Calculated properties

According to GGA-PBEsol, monoclinic Al₃Ru₂Ti (space group #6) has a bulk modulus B0 of 150 GPa.
According to MACE-MPA-0 (machine-learned potential), tetragonal Pt₅ScSi (space group #123) has a bulk modulus B0 of 198 GPa.
At the GGA-PBEsol level, monoclinic Pt₄InHf₅ (space group #12) shows a bulk modulus B0 of 141 GPa.
At the PET-OMat-S (machine-learned potential) level, cubic SnAgY (space group #216) shows a bulk modulus B0 of 68 GPa.
According to PET-OMAD-S (machine-learned potential), tetragonal In₂Zn₂Zr₃Hf (space group #107) has a bulk modulus B0 of 101 GPa.
According to vdW-DF2, BaSn2O3 (space group C2/c) has a bulk modulus B0 of 39 GPa.
According to MACE-MPA-0 (machine-learned potential), monoclinic ZrTiSr₂O₆ (space group #12) has a bulk modulus B0 of 158 GPa.
At the PET-OMAD-S (machine-learned potential) level, cubic ordered SrBr₁.₇₅Cl₀.₂₅ (space group #215) shows a bulk modulus B0 of 32 GPa.
At the GGA-PBEsol level, monoclinic Zn₄SrBaO₆ (space group #12) shows a bulk modulus B0 of 128 GPa.
At the GGA-PBEsol level, B2 GaCo (space group #221) (at 6 GPa) shows a bulk modulus B0 of 230 GPa.
At the SevenNet-0 (machine-learned potential) level, trigonal Au₂MgSrSi₂ (space group #164) shows a bulk modulus B0 of 73 GPa.
At the PET-MAD-S 1.6 (machine-learned potential) level, Li2CdGeS2Te2 (space group Fmm2) shows a bulk modulus B0 of 34 GPa.
At the MACE-MPA-0 (machine-learned potential) level, monoclinic PdRb₂SeS (space group #12) shows a bulk modulus B0 of 27 GPa.
According to GGA-PBEsol, tetragonal AlRhRuNb (space group #99) has a bulk modulus B0 of 228 GPa.
According to PET-OMat-S (machine-learned potential), tetragonal CdBeGe₂As₄ (space group #82) has a bulk modulus B0 of 59 GPa.
According to GGA-PBEsol, tetragonal ZnLa₃N₃ (space group #123) has a bulk modulus B0 of 116 GPa.
According to SevenNet-l3i5 (machine-learned potential), Mg4Pt2GaGe (space group P-6m2) has a bulk modulus B0 of 81 GPa.
At the HSE06 level, tetragonal Au₂Hf₃ (space group #139) shows a bulk modulus B0 of 132 GPa.
According to MACE-MPA-0 (machine-learned potential), orthorhombic AuIn₄Sb₄As (space group #44) has a bulk modulus B0 of 44 GPa.
At the GGA-PBEsol level, tetragonal BaNaTeF (space group #129) shows a bulk modulus B0 of 35 GPa.
According to HSE06, orthorhombic AuK₂Br₃Cl (space group #38) has a bulk modulus B0 of 11 GPa.
At the rVV10 level, monoclinic SnTiHf₂S₄Se₄ (space group #12) (remark: doubtful: it relaxed to a cell whose proportions differ from the given one's by over 8%) shows a bulk modulus B0 of 38 GPa.
According to GGA-PBEsol, Ir2PdGe3 (space group P4/mmm) has a bulk modulus B0 of 188 GPa.
At the MACE-MPA-0 (machine-learned potential) level, Sr2AgAs (space group R-3m) shows a bulk modulus B0 of 27 GPa.